First-principles data

Q: What does PBEsol+DMFT give for MnP-type vanadium monosulfide?
A: The long-time d-shell moment in the paramagnet (maximum over sites) is 0.442 Bohr magnetons, the highest instantaneous on-site magnetic moment of the d electrons is 1.899 Bohr magnetons and the mass enhancement factor is 1.529.

Task: estimate the PBEsol+DMFT result for a (110)-oriented film of Pt8V (≈12 Å thick, Pt → Ni substitution at the outermost Pt sites).
Answer: long-time d-shell moment in the paramagnet (maximum over sites) 0.358 Bohr magnetons, highest instantaneous on-site magnetic moment of the d electrons 1.894 Bohr magnetons and mass enhancement factor 1.694

Task: estimate the PBEsol+DMFT result for orthorhombic CoVAs (space group #62).
Answer: long-time d-shell moment in the paramagnet (maximum over sites) 0.728 Bohr magnetons and highest instantaneous on-site magnetic moment of the d electrons 2.027 Bohr magnetons

Task: estimate the PBEsol+DMFT result for the (001) face of tetragonal Nb2Ta (space group #139) (4.9 Å thick film).
Answer: long-time d-shell moment in the paramagnet (maximum over sites) 0.117 Bohr magnetons, highest instantaneous on-site magnetic moment of the d electrons 1.784 Bohr magnetons and mass enhancement factor 1.123

Task: estimate the PBEsol+DMFT result for orthorhombic Cu2CoAl2 (space group #69).
Answer: long-time d-shell moment in the paramagnet (maximum over sites) 0.287 Bohr magnetons, highest instantaneous on-site magnetic moment of the d electrons 1.323 Bohr magnetons and mass enhancement factor 1.454

Q: What does PBEsol+DMFT give for the (010) surface of MgMnZn6 (space group Amm2) (8.3 Å film)?
A: The long-time d-shell moment in the paramagnet (maximum over sites) is 2.105 Bohr magnetons and the highest instantaneous on-site magnetic moment of the d electrons is 2.657 Bohr magnetons.

Q: What does PBEsol+DMFT give for monoclinic GaMn3 (space group #11)?
A: The long-time d-shell moment in the paramagnet (maximum over sites) is 1.665 Bohr magnetons and the highest instantaneous on-site magnetic moment of the d electrons is 2.533 Bohr magnetons.

Task: estimate the PBEsol+DMFT result for the neutral Ga vacancy (VGa) in trigonal Ga2Fe6B (space group #157) (cell size N_atoms = 27).
Answer: long-time d-shell moment in the paramagnet (maximum over sites) 2.044 Bohr magnetons and highest instantaneous on-site magnetic moment of the d electrons 2.461 Bohr magnetons

Task: estimate the PBEsol+DMFT result for tetragonal Ni4PdPtFe2 (space group #123).
Answer: long-time d-shell moment in the paramagnet (maximum over sites) 2.766 Bohr magnetons and highest instantaneous on-site magnetic moment of the d electrons 2.916 Bohr magnetons

Task: estimate the PBEsol+DMFT result for substitutional Mn on the In site (Mn_In) (site 2 of 2) in indium vanadate-I (1 of 4 replaced).
Answer: long-time d-shell moment in the paramagnet (maximum over sites) 3.860 Bohr magnetons and highest instantaneous on-site magnetic moment of the d electrons 3.948 Bohr magnetons

Q: What does PBEsol+DMFT give for B20 RuGe (space group #198)?
A: The long-time d-shell moment in the paramagnet (maximum over sites) is 0.092 Bohr magnetons and the highest instantaneous on-site magnetic moment of the d electrons is 1.448 Bohr magnetons.

Task: estimate the PBEsol+DMFT result for substitutional C on the N site (C_N) (next to 3 Nb and 3 Ta) in trigonal VNbTaN3 (space group #156) (with 8.33% carbon).
Answer: long-time d-shell moment in the paramagnet (maximum over sites) 0.102 Bohr magnetons and highest instantaneous on-site magnetic moment of the d electrons 1.685 Bohr magnetons